Computed values

Zr-Al compound ZrAl (Cmcm), 0.2 at.% excess Al
functional: PBEsol + dilute-defect thermodynamics
remark: the same calculation in r2SCAN missed its lab check on diffusion in compounds
effective activation energy for diffusion via Zr vacancies along the b axis at 300 °C (formation + migration): 4.24 eV
sum of effective formation and migration energies for Al interstitial diffusion along b at 300 °C: 3.46 eV
sum of effective formation and migration energies for Zr interstitial diffusion along b at 300 °C: 5.00 eV

amorphous SiO2 with 4.1 OH per 100 Å² of surface, H2O adsorbed on a full inhibitor layer of pivalic acid (bound by tBuCOOH + OH* → C5H9O2* + H2O; 2.8 per nm²), 1.45 nm² cell, gas at 10 Pa
functional: transition-state theory on ωB97M-V//r2SCAN+rVV10
remark: r2SCAN+rVV10 missed its lab check on layers' densities and losses; one patch of a glass that a learned potential made; the slab has a lower form
common logarithm of the fraction of sites occupied by the intact molecule at equilibrium at 250 °C, disregarding reactions: -6.2

H interstitial in amorphous In-Ga-O (In:Ga = 1:5), charge -1, as a hydroxyl whose O is bonded to Ga at 1.98 Å, In at 2.23 Å, with the next O 2.7 Å from H
functional: DFT (r2SCAN)
remark: a learned potential made the glass; this method's wavenumbers just missed their lab check
ν_O-H (harmonic): 3765 cm⁻¹
oxygen–hydrogen bond length: 0.964 Å
q_Bader(H): 0.56 e

amorphous InGaZnO_x (In/Ga/Zn molar ratio 4/1/1), O atom (bonded to 2 In and 1 Zn at 1.87 to 2.14 Å), defect-free, quenched sample 1
functional: HSE06 on r2SCAN geometries
remark: such values missed their lab check; a learned potential made the glass
C_Q(¹⁷O): 5.30 MHz

amorphous InGaZnO_x (In/Ga/Zn molar ratio 1/2/1), O atom (bonded to 2 Ga and 1 Zn; 2.71 Å from the defect) at an O vacancy (charge 0; the missing O was bonded to 3 Ga; nearest metals Ga at 1.6 Å, Ga at 1.6 Å, Ga at 2.4 Å, Ga at 3.2 Å and Zn at 3.4 Å)
functional: DFT (r2SCAN)
remark: not checked against measurements; a learned potential made the glass; with the core hole its sign may differ
O 1s binding energy shift in the initial-state approximation, relative to the O mean in the pristine film: -0.16 eV
initial-state ΔBE(O 1s) vs. the same atom without the defect: -0.02 eV

the reaction Ni(EtCp)2* + H* → Ni(EtCp)* + EtCpH* on Ni-terminated δ-Ni2Si(100) (axes b < a < c), EtCpH: 1-ethylcyclopentadiene
functional: r2SCAN+rVV10//rev-vdW-DF2
remark: the same calculation in rev-vdW-DF2 missed its lab check; the path may rise further; only an estimate, as no saddle converged
E_act vs. separately adsorbed reactants: 0.92 eV

amorphous Al2O3 with 7.2 OH per 100 Å² of surface, inhibitor layer of octylphosphonic acid (bound by OctPO3H2 → OctPO3H2*), 1.11 nm² cell
functional: r2SCAN+rVV10
remark: this method missed its lab check on layers' densities and losses; one patch of a glass that a learned potential made; some protons have moved; the slab has a lower form
ΔE per molecule added, θ = 0 → 0.9 nm⁻²: -2.69 eV
ΔE per molecule added, θ = 0.9 → 1.8 nm⁻²: -2.52 eV
ΔE per molecule added, θ = 1.8 → 2.7 nm⁻²: -1.91 eV
ΔE per molecule added, θ = 2.7 → 3.6 nm⁻²: -2.55 eV
ΔE per molecule added, θ = 3.6 → 4.5 nm⁻²: -1.93 eV
ΔE per molecule added, θ = 4.5 → 5.4 nm⁻²: -0.64 eV

amorphous InGaZnO4 of low density (5.53 g/cm³), O atom (of those within 4 Å) whose 1s level changes most at an O vacancy (charge 0)
functional: r2SCAN with half a core hole
remark: such values missed their lab check; a learned potential made the glass; some sites may ionize in a larger cell; some sites include a lasting rearrangement of the glass
O K-edge absorption centroid shift relative to the same atom without the defect, averaged over 16 sites: -0.02 eV
defect-induced shift of the O K-edge XAS centroid for the same atom (lowest of 16 sites): -0.44 eV
shift in the center of gravity of the O K-edge absorption spectrum relative to the same atom in the defect-free structure, highest value among 16 sites: 0.30 eV
SD (1σ) of the shift in O K-edge XANES centroid energy over 16 sites: 0.18 eV
O K-edge XAS center-of-mass shift vs. the same atom with no defect (avg. of the 3 sites with 2 O–Ga and 1 O–Zn bonds): 0.04 eV
shift of the centroid of the O K-edge absorption (relative to the same atom without the defect, mean over the 5 sites where it's bonded to 1 In, 1 Ga and 1 Zn): -0.11 eV

gas-phase reaction InCl2(OSiMe3) → InCl2 + OSiMe3
functional: r2SCAN-D4//PBE0-D3(BJ)
remark: not checked against measurements
DH_298 (bond dissociation enthalpy): 335.5 kJ mol⁻¹

amorphous In-Ga-Zn oxide (In:Ga:Zn = 5:1:6), O atom (bonded to 1 In and 3 Zn; 2.98 Å from the defect) at interstitial H (charge -1; as a hydroxyl; nearest metals Zn at 2.4 Å, Zn at 2.5 Å, In at 2.5 Å, Zn at 2.5 Å and In at 2.9 Å)
functional: HSE06 on r2SCAN geometries
remark: such values missed their lab check; a learned potential made the glass; metals trap two of the electrons, and in HSE06 such forms are almost never as stable as charge +1; includes a lasting rearrangement of the glass
C_Q(¹⁷O): 2.16 MHz

amorphous InGaZnO_x (In/Ga/Zn molar ratio 1/3/2), O atom (bonded to 2 Ga and 2 Zn; 2.86 Å from the defect) at an O vacancy (charge 0; the missing O was bonded to 3 Ga; nearest metals Ga at 1.4 Å, Ga at 1.6 Å, Ga at 3.3 Å, Zn at 3.3 Å and Zn at 3.3 Å)
functional: LAK on r2SCAN geometries
remark: such values missed their lab check; a learned potential made the glass
C_Q(¹⁷O): 2.91 MHz

titanium silicide (TiSi2) (Fddd), off-center substitutional H at the Si site, with a the shortest axis and c the longest
functional: DFT (r2SCAN)
remark: not checked against measurements
formation energy relative to the most stable H site in the extreme Ti-rich limit, where a native defect has zero formation energy: 0.91 eV
formation energy relative to the most stable H site in the extreme Si-rich limit, where a native defect has zero formation energy: 2.74 eV
formation energy relative to the most stable H site, at the midpoint of the chemical potential range: 1.83 eV